## GaBP2 (space group No. 156), +2% biaxial strain in the (0001) plane
LDA results
volume: 16 A^3/atom

## Be2Cr (space group P63/mmc), -2.4% biaxial strain in the (10-10) plane
MACE-MPA-0 (machine-learned potential) results
volume: 8 A^3/atom

## CdHg3SeTe3 (space group Pmm2)
PBEsol results
calculated Eg: 0.0 eV

## RuOS (space group Pmn21), +0.8% biaxial strain in the (001) plane
HSE06@PBE results
calculated Eg: 2.7 eV

## InSc5N6 (space group No. 12)
PBE0+D3(BJ)-ATM results
calculated minimum direct band gap: 2.581 eV

## TiZr2HfO8 (space group No. 21), +1% biaxial strain in the (001) plane
LAK results
remark: doubtful
harmonic mean of the directional hole effective masses: 3.064 m_e

## GaInAu2O4 (space group No. 12), -2% uniaxial strain along [001]
PBEsol results
average DOS within approximately ±0.2 eV of the Fermi level: 0.133 states/eV per atom
E_strained − E_unstrained: 2.732 meV per atom
uniaxial stress (tension positive): -3.150 GPa

## Cd3BeS2Se2 (space group No. 156), +1% biaxial strain in the (11-20) plane
GLLB-SC results
me*: 0.17 m_e

## ZrN (space group No. 194), started as P63/mmc
LAK results
remark: doubtful
mean Fermi speed: 4.506 10⁵ m/s

## NiCu (space group Pmmn), +1.5% biaxial strain in the (001) plane
MACE-MPA-0 (machine-learned potential) results
volume: 12 A^3/atom

## HfZr4V2N7 (space group Cm), +1% biaxial strain in the (001) plane
PET-MAD-S 1.6 (machine-learned potential) results
volume: 11 A^3/atom

## TiZrHf2O8 (space group No. 3), +0.8% uniaxial strain along [001]
PBEsol results
volume: 13 A^3/atom